Relaxed structures from a DFT study of Zn at the coincidence interface of Cu(001) with TiN(001)

They can include metastable forms and reference structures, such as a clean host or a free molecule. Learned potentials proposed many of the starting structures, and made any amorphous part.

A periodic cell (Cu104N36Ti36Zn), relaxed in r2SCAN with the first 31 atoms held:
177
Lattice="-7.5849 5.0566 0 -5.0566 -7.5849 0 3.7924 -2.5283 23.6599" pbc="T T T"
Ti -2.956 -7.203 19.231
Ti -5.434 -5.484 19.231
N -3.381 -5.057 19.236
Ti -1.305 -4.626 19.229
Ti -8.009 -3.838 19.235
Ti -3.754 -2.96 19.229
N -1.678 -2.529 19.236
Ti 0.374 -2.102 19.231
N 2.525 -1.682 19.234
Ti -2.104 -0.383 19.231
N -0.001 -0.001 19.191
Ti -4.635 1.309 19.235
N -2.529 1.681 19.234
N -0.866 -6.723 19.313
N 0.861 -4.191 19.315
N -5.921 -3.395 19.315
Ti -6.322 -1.265 19.269
N -4.193 -0.863 19.313
Cu -1.182 -6.408 21.412
Cu 1.172 -3.877 21.412
Cu -6.232 -3.709 21.412
Cu -3.877 -1.178 21.412
Cu -6.346 -6.317 21.674
Cu -3.788 -6.297 21.678
Cu -1.272 -1.289 21.678
Cu 1.286 -1.269 21.674
Cu -1.25 -8.886 21.751
Cu -3.756 -3.778 21.751
Cu -1.303 -3.808 21.751
Cu -3.809 1.3 21.751
Cu -6.322 -1.265 21.855
Cu -5.067 -6.325 1.544
Cu -10.116 -3.797 1.538
Cu -7.591 -3.787 1.536
Cu -5.052 1.261 1.537
Cu -2.527 1.269 1.537
Cu -7.576 3.798 1.544
Cu -5.05 -3.802 1.561
Cu -2.529 -3.793 1.555
Cu -10.101 -1.256 1.561
Cu -7.585 -1.275 1.552
Cu -5.058 -1.252 1.553
Cu -2.541 -1.272 1.561
Cu -7.592 1.273 1.561
Cu -8.849 -5.055 3.325
Cu -6.33 -5.056 3.323
Cu -3.793 -5.062 3.346
Cu -11.372 -2.524 3.333
Cu -8.857 -2.538 3.343
Cu -6.323 -2.531 3.336
Cu -3.795 -2.526 3.348
Cu -1.264 -2.522 3.344
Cu -8.845 -0.001 3.35
Cu -6.319 0.004 3.336
Cu -3.786 0.012 3.342
Cu -1.269 -0.002 3.333
Cu -6.313 2.53 3.325
Cu -5.077 -6.317 5.105
Cu -10.113 -3.816 5.134
Cu -7.59 -3.815 5.123
Cu -5.079 -3.805 5.114
Cu -2.527 -3.79 5.12
Cu -10.124 -1.277 5.14
Cu -7.583 -1.27 5.113
Cu -5.056 -1.256 5.112
Cu 0.019 -1.264 5.108
Cu -2.517 -1.249 5.136
Cu -7.562 1.279 5.117
Cu -5.051 1.289 5.121
Cu -2.528 1.292 5.133
Cu -3.825 -7.64 6.894
Cu -3.863 -5.08 6.891
Cu -8.837 -2.571 6.873
Cu -6.32 -2.55 6.889
Cu -3.805 -2.546 6.866
Cu -1.193 -2.497 6.893
Cu -8.834 0.023 6.868
Cu -6.315 0.021 6.887
Cu -3.797 0.046 6.87
Cu -1.239 0.068 6.9
Cu -6.361 -5.052 6.995
Cu -6.28 2.527 6.998
Cu -3.79 2.526 7.023
Cu -2.545 -6.419 8.484
Cu -2.527 -3.785 8.535
Cu -2.511 -1.15 8.486
Cu -5.059 -1.369 8.622
Cu -7.573 -1.164 8.615
Cu -7.586 -3.677 8.713
Cu -5.035 1.128 8.71
Cu -5.107 -6.332 8.771
Cu -5.036 -3.851 8.823
Cu 0.038 -1.238 8.773
Cu -7.601 1.324 8.823
Zn -10.033 -4.045 9.249
Cu -2.604 1.491 9.204
Cu -3.36 -5.15 10.266
Cu -1.692 -2.421 10.267
Cu -6.339 -2.481 10.434
Cu -8.891 -1.998 10.387
Cu -3.737 -0.523 10.389
Cu -6.3 -0.05 10.431
Cu -3.798 -7.479 10.582
Cu -1.273 -0.079 10.569
Cu -5.688 -5.237 10.961
Cu -1.075 -4.642 10.989
Cu -3.978 -2.935 10.989
Cu 0.631 -2.345 10.97
Cu -8.007 -4.152 11.066
Cu -4.618 1.608 11.07
Ti -3.366 -5.102 12.95
N -2.966 -7.173 12.969
N -5.489 -5.471 12.984
N -1.254 -4.645 12.983
Ti -10.126 -4.137 13
N -8.015 -3.795 13.02
Ti -5.912 -3.348 13.02
N -3.801 -2.947 12.983
Ti -1.694 -2.49 12.952
N 0.431 -2.121 12.986
Ti -8.373 -1.682 12.976
N -6.32 -1.268 13.019
Ti -4.264 -0.852 12.982
N -2.092 -0.42 12.975
Ti -0.005 -0.005 12.993
Ti -6.727 0.815 13.02
N -4.625 1.258 13.021
Ti -2.514 1.605 13.002
N -3.37 -5.059 15.015
N -1.688 -2.532 15.016
N -8.427 -1.685 15.049
N -0.001 -0.003 15.026
N -2.526 1.679 15.035
N -5.06 3.372 15.035
Ti -2.941 -7.154 15.081
Ti -5.475 -5.474 15.065
Ti -1.273 -4.635 15.064
Ti -8.011 -3.801 15.071
N -5.9 -3.375 15.06
Ti -3.785 -2.957 15.065
Ti 0.418 -2.115 15.065
Ti -6.322 -1.267 15.118
N -4.217 -0.849 15.05
Ti -2.117 -0.435 15.084
N -6.742 0.84 15.06
Ti -4.631 1.269 15.072
Ti -2.534 -9.263 17.16
N -2.948 -7.165 17.191
Ti -0.837 -6.741 17.189
N -5.475 -5.477 17.185
Ti -3.365 -5.067 17.158
N -1.264 -4.635 17.187
Ti 0.841 -4.222 17.185
N -8.004 -3.793 17.197
Ti -5.9 -3.365 17.185
N -3.794 -2.952 17.188
Ti -1.693 -2.521 17.159
N 0.416 -2.11 17.184
N -6.322 -1.266 17.237
Ti -4.221 -0.847 17.188
N -2.111 -0.423 17.193
Ti -0.001 -0.002 17.155
N -4.639 1.263 17.198
Ti -2.525 1.674 17.159
Cu -2.514 -7.56 23.393
Cu 0.002 -7.61 23.431
Cu -2.507 -5.086 23.436
Cu -0.027 -5.06 23.431
Cu -7.551 -5.034 23.432
Cu -5.081 -5.042 23.394
Cu 2.492 -2.552 23.431
Cu -5.032 -2.525 23.431
Cu -2.552 -2.499 23.436
Cu 0.022 -2.544 23.395
Cu -5.061 0.024 23.432
Cu -2.546 -0.025 23.394
Cu -0.001 0 23.418

A periodic cell (Cu104N36Ti36Zn), relaxed in r2SCAN with the first 31 atoms held:
177
Lattice="-7.5849 5.0566 0 -5.0566 -7.5849 0 3.7924 -2.5283 23.6599" pbc="T T T"
Ti -2.956 -7.203 19.231
Ti -5.434 -5.484 19.231
N -3.381 -5.057 19.236
Ti -1.305 -4.626 19.229
Ti -8.009 -3.838 19.235
Ti -3.754 -2.96 19.229
N -1.678 -2.529 19.236
Ti 0.374 -2.102 19.231
N 2.525 -1.682 19.234
Ti -2.104 -0.383 19.231
N -0.001 -0.001 19.191
Ti -4.635 1.309 19.235
N -2.529 1.681 19.234
N -0.866 -6.723 19.313
N 0.861 -4.191 19.315
N -5.921 -3.395 19.315
Ti -6.322 -1.265 19.269
N -4.193 -0.863 19.313
Cu -1.182 -6.408 21.412
Cu 1.172 -3.877 21.412
Cu -6.232 -3.709 21.412
Cu -3.877 -1.178 21.412
Cu -6.346 -6.317 21.674
Cu -3.788 -6.297 21.678
Cu -1.272 -1.289 21.678
Cu 1.286 -1.269 21.674
Cu -1.25 -8.886 21.751
Cu -3.756 -3.778 21.751
Cu -1.303 -3.808 21.751
Cu -3.809 1.3 21.751
Cu -6.322 -1.265 21.855
Cu -5.063 -6.328 1.545
Cu -10.112 -3.799 1.538
Cu -7.587 -3.79 1.537
Cu -5.049 1.257 1.539
Cu -2.523 1.267 1.538
Cu -7.573 3.795 1.545
Cu -5.047 -3.804 1.561
Cu -2.526 -3.794 1.556
Cu -10.097 -1.258 1.562
Cu -7.582 -1.279 1.552
Cu -5.054 -1.255 1.553
Cu -2.537 -1.275 1.562
Cu -7.589 1.271 1.561
Cu -8.843 -5.059 3.325
Cu -6.323 -5.06 3.324
Cu -3.788 -5.065 3.345
Cu -11.366 -2.528 3.333
Cu -8.85 -2.541 3.344
Cu -6.317 -2.534 3.337
Cu -1.258 -2.526 3.346
Cu -6.316 -0.002 3.337
Cu -3.78 0.007 3.342
Cu -1.264 -0.006 3.333
Cu -6.309 2.527 3.325
Cu -3.792 -2.53 3.351
Cu -8.84 -0.004 3.35
Cu -5.066 -6.323 5.107
Cu -10.105 -3.82 5.132
Cu -7.583 -3.817 5.123
Cu -5.074 -3.811 5.118
Cu -2.523 -3.796 5.122
Cu -10.116 -1.28 5.139
Cu -7.578 -1.276 5.119
Cu -5.05 -1.261 5.115
Cu -2.508 -1.255 5.136
Cu 0.026 -1.268 5.109
Cu -7.557 1.273 5.118
Cu -5.045 1.282 5.119
Cu -2.519 1.287 5.133
Cu -3.805 -7.651 6.903
Cu -3.855 -5.088 6.893
Cu -8.836 -2.578 6.88
Cu -6.313 -2.556 6.894
Cu -3.799 -2.55 6.868
Cu -1.188 -2.506 6.894
Cu -8.829 0.018 6.873
Cu -6.309 0.012 6.895
Cu -3.782 0.038 6.87
Cu -1.224 0.061 6.899
Cu -8.836 -5.055 7.012
Cu -6.354 -5.063 6.999
Cu -6.278 2.525 6.991
Cu -2.536 -6.425 8.493
Cu -2.531 -3.792 8.542
Cu -2.494 -1.156 8.486
Cu -5.041 -1.384 8.641
Cu -7.566 -1.175 8.621
Cu -7.593 -3.684 8.71
Zn -5.026 1.162 8.725
Cu -5.086 -6.349 8.773
Cu -5.039 -3.867 8.82
Cu 0.063 -1.252 8.771
Cu -7.613 1.313 8.831
Cu -10.025 -3.988 9.186
Cu -2.572 1.499 9.223
Cu -3.367 -5.159 10.272
Cu -1.687 -2.424 10.27
Cu -6.343 -2.51 10.429
Cu -8.886 -2.01 10.39
Cu -3.699 -0.52 10.403
Cu -6.295 -0.077 10.449
Cu -3.765 -7.503 10.584
Cu -1.235 -0.089 10.56
Cu -5.697 -5.235 10.958
Cu -1.077 -4.648 10.99
Cu -3.978 -2.934 10.983
Cu 0.642 -2.348 10.962
Cu -8.031 -4.162 11.056
Cu -4.626 1.607 11.077
N -2.967 -7.17 12.97
N -5.492 -5.47 12.981
Ti -3.368 -5.096 12.951
N -1.257 -4.642 12.982
Ti -10.127 -4.136 13.003
N -8.019 -3.793 13.015
Ti -5.917 -3.347 13.018
N -3.805 -2.944 12.981
Ti -1.695 -2.484 12.951
N 0.43 -2.118 12.984
Ti -8.378 -1.68 12.979
N -6.323 -1.264 13.017
Ti -4.27 -0.849 12.981
N -2.095 -0.417 12.978
Ti -0.003 -0.001 12.992
Ti -6.732 0.821 13.021
N -4.628 1.263 13.028
Ti -2.516 1.605 13.001
N -3.372 -5.057 15.015
N -1.69 -2.53 15.015
N -8.428 -1.683 15.049
N -0.002 -0.001 15.026
N -2.528 1.681 15.035
N -5.061 3.375 15.036
Ti -2.942 -7.151 15.082
Ti -5.476 -5.472 15.065
Ti -1.276 -4.632 15.063
Ti -8.013 -3.8 15.071
N -5.902 -3.373 15.059
Ti -3.788 -2.955 15.063
Ti 0.416 -2.113 15.066
Ti -6.324 -1.264 15.117
N -4.219 -0.847 15.051
Ti -2.12 -0.433 15.084
N -6.745 0.843 15.062
Ti -4.634 1.271 15.073
Ti -2.534 -9.262 17.159
N -2.949 -7.164 17.192
Ti -0.838 -6.74 17.187
N -5.476 -5.477 17.184
Ti -3.366 -5.066 17.158
N -1.265 -4.634 17.187
Ti 0.84 -4.221 17.185
N -8.005 -3.792 17.198
Ti -5.901 -3.365 17.184
N -3.796 -2.951 17.188
Ti -1.694 -2.52 17.158
N 0.415 -2.109 17.185
N -6.323 -1.265 17.236
Ti -4.222 -0.847 17.188
N -2.112 -0.422 17.193
Ti -0.002 -0.001 17.154
N -4.64 1.263 17.199
Ti -2.525 1.675 17.159
Cu -2.512 -7.561 23.394
Cu 0.004 -7.612 23.431
Cu -2.505 -5.087 23.436
Cu -0.025 -5.061 23.431
Cu -7.55 -5.035 23.431
Cu -5.079 -5.043 23.394
Cu 2.494 -2.553 23.432
Cu -5.03 -2.526 23.431
Cu -2.55 -2.501 23.437
Cu 0.024 -2.545 23.395
Cu -5.059 0.022 23.432
Cu -2.544 -0.026 23.395
Cu 0 -0.001 23.419

A periodic cell (Cu104N36Ti36Zn), relaxed in r2SCAN with the first 31 atoms held:
177
Lattice="-7.5849 5.0566 0 -5.0566 -7.5849 0 3.7924 -2.5283 23.6599" pbc="T T T"
Ti -2.956 -7.203 19.231
Ti -5.434 -5.484 19.231
N -3.381 -5.057 19.236
Ti -1.305 -4.626 19.229
Ti -8.009 -3.838 19.235
Ti -3.754 -2.96 19.229
N -1.678 -2.529 19.236
Ti 0.374 -2.102 19.231
N 2.525 -1.682 19.234
Ti -2.104 -0.383 19.231
N -0.001 -0.001 19.191
Ti -4.635 1.309 19.235
N -2.529 1.681 19.234
N -0.866 -6.723 19.313
N 0.861 -4.191 19.315
N -5.921 -3.395 19.315
Ti -6.322 -1.265 19.269
N -4.193 -0.863 19.313
Cu -1.182 -6.408 21.412
Cu 1.172 -3.877 21.412
Cu -6.232 -3.709 21.412
Cu -3.877 -1.178 21.412
Cu -6.346 -6.317 21.674
Cu -3.788 -6.297 21.678
Cu -1.272 -1.289 21.678
Cu 1.286 -1.269 21.674
Cu -1.25 -8.886 21.751
Cu -3.756 -3.778 21.751
Cu -1.303 -3.808 21.751
Cu -3.809 1.3 21.751
Cu -6.322 -1.265 21.855
Cu -5.065 -6.329 1.545
Cu -10.113 -3.8 1.537
Cu -7.589 -3.791 1.536
Cu -5.051 1.256 1.536
Cu -2.526 1.266 1.537
Cu -7.575 3.793 1.544
Cu -5.048 -3.804 1.56
Cu -2.527 -3.796 1.555
Cu -10.1 -1.26 1.562
Cu -7.583 -1.279 1.552
Cu -5.056 -1.256 1.553
Cu -2.539 -1.275 1.561
Cu -7.59 1.269 1.562
Cu -6.327 -5.06 3.322
Cu -3.79 -5.066 3.345
Cu -11.37 -2.531 3.332
Cu -8.852 -2.544 3.343
Cu -6.32 -2.535 3.337
Cu -3.793 -2.531 3.35
Cu -1.261 -2.527 3.345
Cu -6.317 -0.002 3.337
Cu -3.784 0.008 3.342
Cu -1.267 -0.007 3.332
Cu -6.31 2.524 3.324
Cu -3.79 2.524 3.324
Cu -8.842 -0.007 3.35
Cu -5.072 -6.323 5.103
Cu -10.107 -3.824 5.131
Cu -7.587 -3.822 5.123
Cu -5.077 -3.811 5.115
Cu -2.525 -3.797 5.122
Cu -10.122 -1.287 5.135
Cu -7.58 -1.279 5.119
Cu -5.054 -1.262 5.114
Cu -2.513 -1.253 5.135
Cu 0.023 -1.272 5.107
Cu -7.559 1.271 5.119
Cu -5.048 1.282 5.122
Cu -2.524 1.286 5.131
Cu -3.816 -7.652 6.893
Cu -3.86 -5.091 6.89
Cu -8.841 -2.588 6.877
Cu -6.316 -2.56 6.894
Cu -3.804 -2.548 6.863
Cu -1.193 -2.501 6.892
Cu -8.841 0.004 6.866
Cu -6.305 0.009 6.894
Cu -3.79 0.041 6.869
Cu -1.23 0.063 6.897
Cu -6.359 -5.062 6.996
Cu -6.262 2.525 6.997
Cu -3.785 2.517 7.024
Cu -2.547 -6.443 8.49
Cu -2.545 -3.789 8.535
Cu -2.503 -1.149 8.484
Cu -5.044 -1.379 8.634
Cu -7.569 -1.193 8.617
Cu -7.605 -3.694 8.711
Cu -5.01 1.125 8.719
Cu -5.096 -6.341 8.773
Cu -5.044 -3.864 8.816
Cu 0.061 -1.236 8.772
Zn -7.589 1.315 8.84
Cu -10.031 -4.042 9.22
Cu -2.593 1.491 9.212
Cu -3.363 -5.16 10.268
Cu -1.703 -2.418 10.272
Cu -6.344 -2.519 10.423
Cu -8.893 -2.015 10.389
Cu -3.715 -0.514 10.396
Cu -6.282 -0.091 10.452
Cu -3.772 -7.502 10.576
Cu -1.248 -0.082 10.565
Cu -5.696 -5.232 10.958
Cu -1.075 -4.648 11.001
Cu -3.982 -2.938 10.985
Cu 0.627 -2.331 10.98
Cu -8.03 -4.166 11.056
Cu -4.635 1.614 11.063
N -2.965 -7.169 12.972
N -5.49 -5.47 12.982
Ti -3.367 -5.098 12.954
N -1.256 -4.642 12.988
Ti -10.124 -4.136 13.002
N -8.018 -3.792 13.014
Ti -5.916 -3.345 13.018
N -3.804 -2.945 12.982
Ti -1.694 -2.486 12.952
N 0.431 -2.118 12.989
Ti -8.378 -1.68 12.98
N -6.322 -1.265 13.018
Ti -4.266 -0.849 12.981
N -2.093 -0.416 12.976
Ti -0.001 0.002 12.994
Ti -6.727 0.817 13.023
N -4.626 1.263 13.02
Ti -2.516 1.605 13
N -3.371 -5.057 15.015
N -10.117 -4.21 15.035
N -1.689 -2.529 15.016
N -4.218 -0.847 15.05
N -0.001 -0.001 15.026
N -2.527 1.681 15.034
Ti -2.941 -7.152 15.083
Ti -5.477 -5.471 15.066
Ti -1.274 -4.631 15.066
Ti -8.011 -3.8 15.071
N -5.901 -3.373 15.059
Ti -3.787 -2.954 15.064
Ti 0.417 -2.113 15.066
N -8.427 -1.683 15.05
Ti -6.323 -1.265 15.118
Ti -2.118 -0.433 15.084
N -6.743 0.842 15.062
Ti -4.632 1.271 15.072
Ti -2.534 -9.263 17.159
N -2.948 -7.164 17.192
Ti -0.838 -6.74 17.188
N -5.475 -5.476 17.185
Ti -3.366 -5.065 17.158
N -1.264 -4.634 17.188
Ti 0.841 -4.222 17.184
N -8.005 -3.792 17.198
Ti -5.901 -3.365 17.184
N -3.795 -2.951 17.188
Ti -1.694 -2.52 17.159
N 0.416 -2.109 17.185
N -6.322 -1.265 17.236
Ti -4.221 -0.847 17.188
N -2.111 -0.422 17.193
Ti -0.001 -0.001 17.154
N -4.64 1.264 17.198
Ti -2.525 1.676 17.158
Cu -2.512 -7.562 23.393
Cu 0.004 -7.612 23.431
Cu -2.506 -5.088 23.435
Cu -0.026 -5.062 23.431
Cu -7.551 -5.036 23.431
Cu -5.08 -5.043 23.394
Cu 2.493 -2.554 23.431
Cu -5.032 -2.527 23.432
Cu -2.551 -2.501 23.436
Cu 0.023 -2.545 23.394
Cu -5.06 0.022 23.432
Cu -2.545 -0.027 23.394
Cu 0 -0.002 23.418

A periodic cell (Cu104N36Ti36Zn), relaxed in r2SCAN with the first 31 atoms held:
177
Lattice="-7.5849 5.0566 0 -5.0566 -7.5849 0 3.7924 -2.5283 23.6599" pbc="T T T"
Ti -2.956 -7.203 19.231
Ti -5.434 -5.484 19.231
N -3.381 -5.057 19.236
Ti -1.305 -4.626 19.229
Ti -8.009 -3.838 19.235
Ti -3.754 -2.96 19.229
N -1.678 -2.529 19.236
Ti 0.374 -2.102 19.231
N 2.525 -1.682 19.234
Ti -2.104 -0.383 19.231
N -0.001 -0.001 19.191
Ti -4.635 1.309 19.235
N -2.529 1.681 19.234
N -0.866 -6.723 19.313
N 0.861 -4.191 19.315
N -5.921 -3.395 19.315
Ti -6.322 -1.265 19.269
N -4.193 -0.863 19.313
Cu -1.182 -6.408 21.412
Cu 1.172 -3.877 21.412
Cu -6.232 -3.709 21.412
Cu -3.877 -1.178 21.412
Cu -6.346 -6.317 21.674
Cu -3.788 -6.297 21.678
Cu -1.272 -1.289 21.678
Cu 1.286 -1.269 21.674
Cu -1.25 -8.886 21.751
Cu -3.756 -3.778 21.751
Cu -1.303 -3.808 21.751
Cu -3.809 1.3 21.751
Cu -6.322 -1.265 21.855
Cu -5.064 -6.327 1.545
Cu -10.113 -3.799 1.537
Cu -7.588 -3.789 1.536
Cu -5.049 1.258 1.537
Cu -2.525 1.268 1.537
Cu -7.574 3.796 1.546
Cu -5.047 -3.802 1.561
Cu -2.527 -3.794 1.555
Cu -10.099 -1.258 1.562
Cu -7.582 -1.277 1.552
Cu -5.056 -1.254 1.553
Cu -2.538 -1.274 1.561
Cu -7.59 1.271 1.562
Cu -8.844 -5.058 3.325
Cu -6.325 -5.057 3.323
Cu -3.79 -5.064 3.345
Cu -11.368 -2.527 3.334
Cu -8.852 -2.542 3.342
Cu -6.318 -2.533 3.336
Cu -1.261 -2.525 3.346
Cu -8.842 -0.004 3.35
Cu -6.316 0 3.337
Cu -3.781 0.009 3.343
Cu -1.268 -0.004 3.333
Cu -6.309 2.526 3.323
Cu -3.791 -2.527 3.351
Cu -5.072 -6.318 5.104
Cu -10.104 -3.822 5.133
Cu -7.585 -3.817 5.124
Cu -5.074 -3.806 5.117
Cu -2.524 -3.795 5.121
Cu -10.118 -1.28 5.137
Cu -7.58 -1.277 5.116
Cu -5.053 -1.257 5.114
Cu 0.023 -1.268 5.105
Cu -2.512 -1.249 5.141
Cu -7.558 1.273 5.117
Cu -5.044 1.284 5.118
Cu -2.525 1.292 5.135
Cu -3.81 -7.644 6.887
Cu -3.857 -5.086 6.893
Cu -8.837 -2.583 6.881
Cu -6.315 -2.551 6.892
Cu -3.802 -2.546 6.867
Cu -1.189 -2.507 6.89
Cu -8.831 0.011 6.869
Cu -6.312 0.017 6.891
Cu -3.795 0.05 6.874
Cu -1.235 0.073 6.901
Cu -8.839 -5.059 7.033
Cu -6.354 -5.053 6.998
Cu -6.261 2.514 6.986
Cu -2.543 -6.439 8.496
Cu -2.523 -3.795 8.528
Cu -2.513 -1.152 8.486
Cu -5.055 -1.363 8.625
Cu -7.571 -1.176 8.615
Cu -7.585 -3.683 8.715
Cu -5.032 1.141 8.717
Cu -5.096 -6.327 8.782
Cu -5.032 -3.846 8.821
Zn 0.09 -1.249 8.78
Cu -7.596 1.304 8.826
Cu -2.603 1.494 9.216
Cu -9.995 -4.04 9.253
Cu -3.36 -5.146 10.266
Cu -1.702 -2.436 10.269
Cu -6.338 -2.488 10.431
Cu -8.878 -2.009 10.389
Cu -3.729 -0.513 10.393
Cu -6.293 -0.058 10.435
Cu -3.753 -7.488 10.615
Cu -1.261 -0.087 10.578
Cu -5.688 -5.238 10.965
Cu -1.069 -4.649 10.992
Cu -3.983 -2.931 10.991
Cu 0.63 -2.345 10.981
Cu -8.014 -4.158 11.06
Cu -4.626 1.621 11.062
N -2.969 -7.171 12.963
N -5.49 -5.469 12.985
Ti -3.367 -5.097 12.951
N -1.256 -4.643 12.983
Ti -10.126 -4.138 12.999
N -8.018 -3.793 13.016
Ti -5.916 -3.346 13.019
N -3.804 -2.944 12.984
Ti -1.694 -2.486 12.95
N 0.429 -2.119 12.991
Ti -8.377 -1.68 12.98
N -6.322 -1.265 13.021
Ti -4.267 -0.848 12.983
N -2.094 -0.417 12.974
Ti -0.006 0 12.997
Ti -6.728 0.814 13.023
N -4.627 1.262 13.018
Ti -2.518 1.607 13.002
N -3.371 -5.058 15.015
N -1.69 -2.53 15.016
N -8.428 -1.684 15.05
N -0.002 -0.001 15.027
N -2.528 1.681 15.035
N -5.061 3.374 15.034
Ti -2.942 -7.153 15.081
Ti -5.477 -5.471 15.066
Ti -1.275 -4.632 15.064
Ti -8.012 -3.8 15.071
N -5.902 -3.373 15.06
Ti -3.787 -2.955 15.065
Ti 0.416 -2.114 15.067
Ti -6.323 -1.266 15.119
N -4.218 -0.847 15.05
Ti -2.118 -0.434 15.084
N -6.744 0.841 15.061
Ti -4.633 1.271 15.073
Ti -2.535 -9.263 17.159
N -2.949 -7.164 17.191
Ti -0.839 -6.74 17.187
N -5.475 -5.477 17.185
Ti -3.366 -5.066 17.158
N -1.265 -4.634 17.188
Ti 0.841 -4.222 17.184
N -8.005 -3.792 17.198
Ti -5.9 -3.365 17.185
N -3.795 -2.952 17.188
Ti -1.694 -2.52 17.16
N 0.416 -2.109 17.185
N -6.323 -1.265 17.237
Ti -4.221 -0.847 17.188
N -2.112 -0.422 17.193
Ti -0.001 -0.001 17.155
N -4.64 1.263 17.198
Ti -2.526 1.675 17.158
Cu -2.512 -7.561 23.394
Cu 0.004 -7.612 23.431
Cu -2.506 -5.087 23.436
Cu -0.026 -5.061 23.431
Cu -7.551 -5.035 23.432
Cu -5.08 -5.042 23.394
Cu 2.494 -2.553 23.432
Cu -5.031 -2.525 23.431
Cu -2.55 -2.5 23.436
Cu 0.024 -2.545 23.394
Cu -5.059 0.023 23.432
Cu -2.545 -0.026 23.395
Cu 0 -0.001 23.418
